Simulation summary

Au2Cu8Si, (100) film, about 13 Å thick (on the ordered crystal's own axes) / r²SCAN / density of electronic states g(E) within roughly 0.2 eV on either side of the Fermi level 0.266 states/eV per atom
Ca2 Cu1 Fe1 O3 S1, film, in (100) orientation,, approximately 8 Å thick, with Mn on the outermost Fe sites / optPBE-vdW / net spin moment 0.47 μ_B/atom
Cd3Hg2S2Te3 [Cm], (010) surface, 4.4 Å film / HSE06 / conduction band minimum below the vacuum level 3.49 eV
Al1 Cu2 [I4_1/amd], (001) surface, t_film = 22.2 Å / EAM (force field) / specific surface energy 1.37 J m-2
Mg2 Rh3 W1 [P4/mmm], Pb_Mg defect, 1 out of 8 / PBEsol / substitution energy E_sub 0.42 eV
In3 Pd1 Rh2 Y3 [P-62m] / rev-vdW-DF2 / density of electronic states g(E) within roughly 0.2 eV on either side of the Fermi level 0.686 states/eV per atom
InSiTe3 [P-31m], sheet, 3 layers / GAM / conduction band minimum below the vacuum level 4.33 eV
Co1 Ir2 W1 [Amm2], In_Ir defect (site 3 of 3), 1 out of 16 / PBEsol / lattice constant a 4.292 Å / lattice constant b 5.423 Å / c 9.345 Å / mean dopant-site bond length (CN = 12) 2.730 Å / volume change per atom 1.295 %
Ir1 O12 Rh1 Y5 [C2] / PBEsol / average distance from Ir to its 6 nearest neighbors 1.949 Å / average distance from Rh to its 6 nearest neighbors 1.977 Å
Nb2Co2GaSb [I-42d], Hf substituting for Nb, 1 in 8 / r2SCAN+rVV10 / theoretical maximum bandgap in the neighbourhood of the Fermi energy 1.046 eV / theoretical highest occupied to lowest unoccupied eigenvalue gap 0.000 eV
Ga2 Mo1 Ni9 [P4/mmm], Ga_Mo⁰ defect, 48 atoms per supercell / r²SCAN / density of electronic states g(E) within roughly 0.4 eV on either side of the Fermi level 0.748 states/eV per atom
Ag1 Cu1 Mg3 Y3 Zn1 [P3] / HSE06 / density of electronic states g(E) within roughly 0.4 eV on either side of the Fermi level 0.683 states/eV per atom
F5 K1 Rb4 [Immm], V_F⁰ defect (site 1 of 3), 30 atoms per supercell / r²SCAN / total magnetization of the cell 1 Bohr magnetons / largest atomic spin magnetic moment 0.022 Bohr magnetons
I3 In1 Mn1 [C2/m], (001) surface, t_film = 10.6 Å / r²SCAN (remark: not the ground state) / E_vac − E_VBM 5.88 eV
B2 Mo1 Ni1 [P2_1/m] / LDA / density of electronic states g(E) within roughly 0.2 eV on either side of the Fermi level 0.262 states/eV per atom
As1 Bi1 Pd1 [P2_13], (001) surface, t_film = 6.3 Å / r²SCAN / specific surface energy 0.57 J m-2